We ran DFT-r2SCAN on Sc4ZrN4 [I4/m] and found that its crystallographic density Dx is 4.67 g/cm^3, its energy above the convex hull of competing phases is 52 meV atom⁻¹, its E_coh per atom is 6.44 eV/atom and its DOS at the Fermi level is 0.27 per eV per atom. When SeS [P3221] is calculated with vdW-DF-cx, the crystallographic density Dx is 3.98 g/cm^3 and the energy above the convex hull of competing phases is 50 meV atom⁻¹. In experiments on SeS (phase not stated), the density is 3.056 g/cm³ (273 K). When W2Be2C3 [P63/mmc] is calculated with DFT-HSE06, the crystallographic density Dx is 11.61 g/cm^3 and the energy above the convex hull of competing phases is 13 meV atom⁻¹. When ZnGa2ZrN4 [I-42m] is calculated with DFT-r2SCAN, the crystallographic density Dx is 5.86 g/cm^3, the energy above the convex hull of competing phases is 102 meV atom⁻¹ and the E_coh per atom is 4.79 eV/atom. We ran DFT-r2SCAN on TcAl2 [P6222] and found that its crystallographic density Dx is 5.90 g/cm^3, its energy above the convex hull of competing phases is 39 meV atom⁻¹, its E_coh per atom is 4.96 eV/atom and its DOS at the Fermi level is 0.62 per eV per atom. When half-Heusler ZrIrSb is calculated with r2SCAN+rVV10, the crystallographic density Dx is 10.71 g/cm^3 and the E_coh per atom is 6.55 eV/atom. When InI [Fm-3m] is calculated with r2SCAN+rVV10, the crystallographic density Dx is 4.93 g/cm^3, the energy above the convex hull of competing phases is 62 meV atom⁻¹ and the E_coh per atom is 2.51 eV/atom. In experiments on InI (Cmcm), the density is 5310 kg/m³ and the cohesive energy is 2.35 eV per atom. When BeCo2O4 [Fd-3m] is calculated with r2SCAN+U+rVV10, the crystallographic density Dx is 5.64 g/cm^3 and the energy above the convex hull of competing phases is 6 meV atom⁻¹. When HfTi4Ta4W [P4/m] (no spin) is calculated with DFT-r2SCAN, the crystallographic density Dx is 11.88 g/cm^3, the E_coh per atom is 6.39 eV/atom and the DOS at the Fermi level is 1.47 per eV per atom. We ran DFT-r2SCAN on CaScB3O7 [P21] and found that its crystallographic density Dx is 3.63 g/cm^3, its energy above the convex hull of competing phases is 14 meV atom⁻¹ and its E_coh per atom is 6.78 eV/atom. We ran r2SCAN+U on W2O5 [C2/c] and found that its crystallographic density Dx is 9.02 g/cm^3 and its energy above the convex hull of competing phases is 59 meV atom⁻¹. When RuSb2S [P21/c] is calculated with DFT-r2SCAN, the crystallographic density Dx is 6.84 g/cm^3, the energy above the convex hull of competing phases is 99 meV atom⁻¹ and the E_coh per atom is 3.89 eV/atom. When Ni2Ga3Ge [Pnma] is calculated with DFT-r2SCAN, the crystallographic density Dx is 7.45 g/cm^3, the energy above the convex hull of competing phases is 54 meV atom⁻¹, the E_coh per atom is 3.91 eV/atom and the DOS at the Fermi level is 0.34 per eV per atom. When ordered W0.5Mo0.5O3 [R3] is calculated with r2SCAN+U, the crystallographic density Dx is 5.81 g/cm^3 and the energy above the convex hull of competing phases is 19 meV atom⁻¹. We ran r2SCAN+U on V2Mo3O14 [P1] and found that its crystallographic density Dx is 4.08 g/cm^3 and its energy above the convex hull of competing phases is 21 meV atom⁻¹. We ran DFT-r2SCAN on ZrBeGe [P63/mmc] and found that its crystallographic density Dx is 6.33 g/cm^3, its energy above the convex hull of competing phases is -98 meV atom⁻¹, its E_coh per atom is 5.17 eV/atom and its DOS at the Fermi level is 0.11 per eV per atom.